DFT results

monoclinic HfO2, defect pair of the O vacancy and Mg at the Hf position (V_O–Mg_Hf), charge -1, spin 1/2, on the O site with 3 Hf at a mean 2.08 Å, about C1 symmetry
functional: r2SCAN on HSE06 geometries
sum of Hf atomic spin populations: 0.61 electrons
sum of Mg atomic spin populations: 0.06 electrons
sum of O atomic spin populations: 0.32 electrons

clean (100)-oriented TiN surface, reaction WF6 → WF5* + F* at a full inhibitor layer of bis(dimethylamino)dimethylsilane (bound by SiMe2(NMe2)2 → SiC4H12N* + C2H6N*; 1.1 per nm²), 1.78 nm² cell
functional: rev-vdW-DF2//r2SCAN+rVV10
remark: not checked against measurements
ΔETS (vs. separated reactants): -1.99 eV
activation barrier from the adsorbed state: 0.69 eV
ΔETS = ETS(with inhibitor) − ETS(without inhibitor), best site on each surface: 0.37 eV
reaction energy before product desorption, relative to the separated reactants: -3.67 eV

gas-phase reaction SiCl(CH3)3 → SiCl(CH2)(CH3)2 + H
functional: RPBE//PBE0-D3(BJ)
remark: not checked against measurements
reaction enthalpy at 298 K: 400.6 kJ/mol

gas-phase reaction SiH3(NHiPr) → SiH4 + HN=CMe2
functional: transition-state theory on ωB97M-V//PBE0-D3(BJ)
remark: not checked against measurements
common logarithm of the unimolecular rate coefficient in the high-pressure limit (s⁻¹), 200 °C: -20.6
common logarithm of the unimolecular rate coefficient in the high-pressure limit (s⁻¹), 300 °C: -14.7
common logarithm of the unimolecular rate coefficient in the high-pressure limit (s⁻¹), 400 °C: -10.6

rutile SnO2 (space group P42/mnm), B on Sn's site, charge -1, B relaxed off the site, like an interstitial beside a vacancy
functional: HSE06
minimum boron–oxygen separation within the combined coordination environment of B and its starting site: 1.40 Å
k_stretch(B–O) for the O closest to B among those adjacent to it or to its initial site: 18.6 eV/Å²
distance r(B–O) for the 2nd to 3rd nearest of the O atoms adjacent to B or to its site before relaxation: 1.41 Å
k_stretch(B–O) for the 2nd–3rd nearest O neighbouring B or its starting site: 17.1 eV/Å²
B–O distance (4th to 5th nearest O among the neighbors of B and of its initial site): 2.89 Å
B–O stretching force constant for the 4th to 5th nearest O among the neighbors of B and of its initial site: -1.1 eV/Å²

amorphous multicomponent oxide with In, Ga and Zn cations in a mole ratio of 2:2:1, O atom (bonded to 2 In and 1 Ga; 2.72 Å from the defect) at interstitial H (charge -1; as H on metal; nearest metals In at 1.9 Å, In at 2.0 Å, Ga at 2.8 Å, Ga at 3.0 Å and In at 3.3 Å)
functional: r²SCAN
remark: not checked against measurements; a learned potential made the glass; usually not the lowest form at this charge; without the cell's charged background, about 0.2 eV higher per unit of positive charge; with the core hole its sign may differ
ΔEB(O 1s, initial state) with respect to the pristine-film O average: -0.14 eV
O 1s binding energy shift in the initial-state approximation, relative to the same atom without the defect: -0.06 eV

SiHF3 on Si/Ti-terminated Ti5Si3(0001)
functional: r2SCAN+rVV10//rev-vdW-DF2
remark: the same calculation in rev-vdW-DF2 missed its lab check on binding energies; run without spin, with rev-vdW-DF2's change with spin added; the program warned about an electronic state
free energy of adsorption with harmonic vibrational contributions at 200 °C and 10 Pa: -0.83 eV
free energy of adsorption with harmonic vibrational contributions at 300 °C and 10 Pa: -0.56 eV
free energy of adsorption with harmonic vibrational contributions at 400 °C and 10 Pa: -0.31 eV

orthorhombic Y2AlGe3 (space group #62), r2SCAN structure, axes b < a < c
functional: PBEsol
areal ballistic conductance for transport normal to the (111) plane: 0.282 ×10¹⁵ S/m²

As dangling bond (backed by one As, one Ga and one In) with added F near the interface of Al2O3 on As-terminated In0.5Ga0.5As(001), 0.9 Å into the In0.5Ga0.5As from interface 1, the upper As-terminated (001) face of In0.5Ga0.5As against Al2O3
functional: r²SCAN
remark: one site in one model; the site was built around H, so may be tight; a lower structure may be missing; the passivant doesn't stay bonded at the defect; the defect moves or rebonds away from this site; not checked against measurements
energy change upon passivation, with atoms supplied by or released as F2 molecules and the Fermi energy at the center of the In0.5Ga0.5As bandgap (negative when exothermic): -4.54 eV
passivation reaction energy (negative if exothermic) from HF, releasing 1/2 H2 (Fermi level at mid-gap of In0.5Ga0.5As): -1.72 eV

wurtzite GaN containing 8.33 at.% scandium relative to total cations, (0001) film at -1% biaxial strain, one quasi-random Ga44Sc4N48 cell
functional: LDA
remark: the same calculation in HSE06 missed its lab check
calculated Eg (counting any defect levels): 2.38 eV

bare RuAl(110), surface Ru atom (bonded to 6 Al and 4 Ru, and to C of the adsorbate; level with the adsorbate-free surface's top heavy atom; one of 2 alike) beside reacted CF (split into C (on Al and Ru) and F (on Al and Ru)), coverage 1.00 per nm²
functional: r2SCAN on r2SCAN+rVV10 geometries
remark: other products may be lower
Ru Bader charge (ground state): -1.27 e
final-state Bader charge of Ru, including the core-hole charge: -1.25 e

gas-phase dissociative ionization e⁻ + Mo(NCMe)2 → Mo(NCMe) + MeCN⁺ + 2 e⁻, NCMe: acetonitrile
functional: ωB97M-V//ωB97X-D3(BJ)
remark: not checked against measurements
minimum energy thermochemically required for the reaction at 0 K: 12.33 eV

single NH3 molecule on free-standing 1L h-BN with a triangular N-centred four-atom vacancy whose 6 edge atoms are replaced by O, in its physisorption well
functional: r2SCAN+rVV10
centre-of-mass distance to the sheet's mid-plane: 2.13 Å
lateral dist. from CoM to defect center: 0.60 Å
angle between the line from the molecule's N to the mean of its H and the normal that points away from the sheet: 117 degrees
Bader net charge Q_mol on the molecule: 0.00 e
closest H(molecule)···O(sheet) contact: 2.37 Å
closest N(molecule)···B(sheet) contact: 3.20 Å

amorphous TiO2 with 4.1 OH/nm², reaction butanal → butanal* (bound by its C and its O), 1.46 nm² cell
functional: ωB97M-V//r2SCAN+rVV10
remark: not checked against measurements; one patch of a glass that a learned potential made
reaction energy before product desorption, relative to the separated reactants: -0.76 eV

cyclo[C(CH2CH3)CH(O)CHCHCHCH]* + * → cyclo[C(CH2CH2)CH(O)CHCHCHCH]* + H* over Ru(10-11)
functional: harmonic transition-state theory on r2SCAN+rVV10//rev-vdW-DF2
remark: the same calculation in rev-vdW-DF2 missed its lab check on barriers
log10 of the forward rate coefficient in s⁻¹ at 200 °C: 7.2
log10 of the forward rate coefficient in s⁻¹ at 300 °C: 8.0
log10 of the forward rate coefficient in s⁻¹ at 400 °C: 8.6
log10 of the site-normalized backward rate constant in s⁻¹ at unit coverages, 300 °C: 3.5

gaseous ScCl(NEtMe), name: chloro(ethylmethylamido)scandium
functional: ωB97M-V//ωB97X-D3(BJ)
remark: not checked against measurements
IP_ad: 5.76 eV

(110) SrTiO3/LaAlO3 perovskite SL, 1 and 1 cation planes in turn, stress-free, space group Pmma, pseudocubic axes a ≤ b
functional: PBEsol on r2SCAN+rVV10 geometries
remark: not checked against measurements
average oxygen Born charge along a: -2.69 e
bb component of the Born effective charge tensor averaged over O sites: -2.69 e
mean Born effective charge Z*cc of O: -2.76 e

vapor-phase oxidative addition (OA) step MoI4 + HCl → MoHClI4
functional: CCSD(T)//ωB97X-D3(BJ)
remark: the same calculation in ωB97M-V missed its lab check on activation energies; its basis overbinds saddles with such heavy atoms, so the barrier is probably too low
singlet TS enthalpy relative to isolated reactants (T = 298 K): 112.2 kJ/mol

amorphous multicomponent oxide with In, Ga and Zn cations in a mole ratio of 1:2:1, In atom (bonded to 6 O at 2.10 to 2.29 Å), defect-free, quenched sample 3
functional: LAK on r2SCAN geometries
remark: such values missed their lab check, which had only other elements; a learned potential made the glass
C_Q(¹¹⁵In): 93 MHz

AlCl3 adsorbed on bare Ge(100), with buckled dimers (p(2×2)), coverage 0.78 per nm², intact
functional: RPBE-D3//r2SCAN+rVV10
remark: the same calculation in r2SCAN+rVV10 missed its lab check
adsorption energy per half Al2Cl6 molecule consumed, free Al2Cl6 as reference: -0.91 eV

monoclinic HfZrO4 (space group #7), defect pair of a H interstitial defect and C at the O position (H_i–C_O), polar orthorhombic phase, Hf and Zr in alternate (001) planes, charge 0, spin 1/2, on the O site with 2 Hf and 1 Zr at a mean 2.11 Å, about C1 symmetry, nucleus: O with 2 Zr at 2.03 to 2.14 Å and 1 Hf at 2.18 Å, 2.76 Å from the atom with the most spin
functional: HSE06
remark: this charge is never the stable one
p-projected spin magnetization within the atom's PAW sphere: 0.031 electrons

beta-Si3N4 (space group P63/m), O on N's site next to interstitial O, charge -1, Cs symmetry, atom: the defect's O with the shorter distance to its nearest Si, with 2 Si as neighbours
functional: r²SCAN
remark: the structure may be metastable in r2SCAN
on-site IFC along the stiffest principal axis (rest of the lattice fixed): 39.5 eV/Å²
second-largest eigenvalue of the single-atom Hessian (all other atoms frozen): 11.6 eV/Å²
on-site force constant along the softest direction (all other atoms fixed): 5.78 eV/Å²

an isolated pair of neutral V and Cr atoms, lowest electronic state found, relative to the separate atoms
functional: scalar-relativistic MP2
remark: not checked against measurements; far from CCSD(T), as second order isn't enough
two-body interaction energy at 1 Å separation: 42.67 eV
two-body interaction energy at 1.1 Å separation: 18.76 eV
two-body interaction energy at 1.2 Å separation: 3.584 eV
two-body interaction energy at 1.8 Å separation: 0.746 eV

CF2O(ads) → CF2(ads) + O(ads) on the Rh(111) surface
functional: harmonic transition-state theory on r2SCAN+rVV10//rev-vdW-DF2
remark: the same calculation in rev-vdW-DF2 missed its lab check on barriers; the slab's lower magnetic state isn't used
log10 of the forward rate coefficient in s⁻¹ at 200 °C: 2.3
log10 of the forward rate coefficient in s⁻¹ at 300 °C: 4.2
log10 of the forward rate coefficient in s⁻¹ at 400 °C: 5.5
log10 of the site-normalized backward rate constant in s⁻¹ at unit coverages, 300 °C: 3.0
log10 of the reactive sticking coefficient at 300 °C: -5.5

amorphous SiO2 with 4.1 OH/nm², band of the Si-O stretch of OH bonded to Si (mixed with the motion of the slab's own bonds; the higher in wavenumber of 2 such; one mode per cell) at the reacting site before the step O-H* + SiH2I2 → O-SiH2I* + HI, 1.5 nm² cell
functional: r2SCAN+rVV10
remark: one small patch, and a learned potential made the glass
bond length averaged over the stretching bonds: 1.620 Å
Cartesian interatomic force constant along the bond: 28.6 eV/Å²
proportion of the band due to the named motion: 66 %

N2 interstitial in amorphous In-Zn oxide with a cation ratio of In:Zn = 1:1, at a site beside a void where it rests at charge 0 as an N2 molecule, with N bonded to Zn at 2.36 Å, and N bonded to Zn at 2.37 Å, Fermi level at the conduction band minimum, against N2 gas
functional: r²SCAN
remark: a learned potential made the glass; not checked against measurements; without dispersion; one site in one model
defect formation energy E^f[X^q] for q = 0: 1.70 eV

2D heterojunction of monolayer WS2 and polar α-In2Se3-structured monolayer Ga2S3, 2×2 on √3×√3 cells, rotated by 30°, the polar layer strained to fit, the polar layer's dipole towards WS2, which lies on its fourfold side
functional: rev-vdW-DF2
remark: not checked against measurements
energy of the valence band top measured from the vacuum level above: -5.723 eV
CBM energy referenced to the top-surface vacuum level: -4.107 eV

amorphous multicomponent oxide with In, Ga and Zn cations in a mole ratio of 3:1:2, O atom (bonded to 1 In and 3 Zn; 3.95 Å from the defect) at an O vacancy (charge +2; the missing O was bonded to 2 In and 1 Ga; nearest metals In at 2.3 Å, In at 2.4 Å, Ga at 2.6 Å, Zn at 3.4 Å and Ga at 3.5 Å)
functional: r²SCAN
remark: not checked against measurements; a learned potential made the glass; without the cell's charged background, about 0.2 eV higher per unit of positive charge; with the core hole its sign may differ
ΔEB(O 1s, initial state) with respect to the pristine-film O average: 0.38 eV
O 1s binding energy shift in the initial-state approximation, relative to the same atom without the defect: 0.24 eV

the gas-phase reaction [Sc(OMe)3]2 → 2 Sc(OMe)3
functional: a collision-limit estimate on PBE0-D3(BJ)
remark: not checked against measurements
log10(k∞,max/s⁻¹) at 200 °C: -6.7
log10(k∞,max/s⁻¹) at 300 °C: -1.9
log10(k∞,max/s⁻¹) at 400 °C: 1.4

hydroxyl-terminated α-Al2O3(0001) (15.3 μ-OH/nm²), band of the skeletal bend at Al bonded to six O (mixed with the Hf-O stretch of O bonded to two Al and Hf; Al-O stretch of O bonded to two Al and Hf; one mode per cell) at the reacting site after the step O-H* + HfCl4 → O-HfCl3* + HCl, 1.4 nm² cell
functional: rev-vdW-DF2
remark: such values missed their lab check in r2SCAN+rVV10; the product may have lower forms
harmonic wavenumber: 738 cm^-1

bare Mo(110), reaction Mo(PhEt)2 → Mo(PhEt)* + PhEt* (Mo(PhEt)2 = bis(ethylbenzene)molybdenum) at a full inhibitor layer of butanal (bound by butanal → C4H7O* + ½ H2; 5.9 per nm²), 1.54 nm² cell, gas at 10 Pa
functional: transition-state theory on rev-vdW-DF2//r2SCAN+rVV10
remark: not checked against measurements; a surface atom is drawn up, over an unknown barrier; from a constrained structure, not a true saddle; the final products' energy is unknown; with estimated vibrations
log10 of the net rate per site in s⁻¹ at 150 °C, ignoring competing reactions: -98.2
log10 of the net rate per site in s⁻¹ at 250 °C, ignoring competing reactions: -79.6
log10 of the net rate per site in s⁻¹ at 350 °C, ignoring competing reactions: -67.0

Cl in place of one Si atom 3.2 Å below the Si-terminated Mo3Si(110) surface
functional: rev-vdW-DF2
remark: this method missed its lab check on pure metals
energy to replace one silicon atom with chlorine, referred to gaseous HCl less half a molecule of H2 and to solid silicon: 5.00 eV